Simulation summary

Calculations on La on Zr's site next to Si on Zr's site in monoclinic ZrO2 (P21/c) (charge 0, spin 1/2, about C1 symmetry, nucleus: Zr with 7 O at 2.06 to 2.28 Å, 2.19 Å from the atom with the most spin) with DD-PBE0 on HSE06 geometries (remark: a lower, rearranged state exists) yield a quadrupole coupling eQVzz/h of ⁹¹Zr of 12.2 MHz and a net spin on the atom (in its Voronoi cell) of -0.002 electrons. With PBEsol on HSE06 geometries, we obtain for Al on Zr's site next to Y on Zr's site in HfZrO4 (Pc) (polar orthorhombic phase, Hf and Zr in alternate (001) planes, charge -1, spin 1/2, about C1 symmetry, nucleus: Zr with 7 O at 2.06 to 2.25 Å, 3.6 Å from the atom with the most spin) (remark: this charge is never the stable one) a quadrupole coupling eQVzz/h of ⁹¹Zr of -16.1 MHz and a net spin on the atom (in its Voronoi cell) of 0.000 electrons.